According to r2SCAN meta-GGA, Cs2HfF6 (Fm-3m) has a mass per unit volume of 4.74 g/cm3, a signed distance to the hull of all other phases (positive above) of 32 meV atom⁻¹ and an E_coh per atom of 5.13 eV per atom.
According to r2SCAN+rVV10, CuNi(CN)4 (#63) has a ΔEf of 0.38 eV per atom.